DFT results

TlNO3 [R3m] by vdW-DF-cx (remark: doubtful: it relaxed to a cell whose proportions differ from the given one's by over 8%) → formation energy -0.69 eV per atom [expt.: TlNO3 (Pnma): formation enthalpy -58.01 kcal/mol (298 K)]
NaAgZnSiTe4 [I-4, #82] by GGA-PBEsol → volume 30.6 Å³ per atom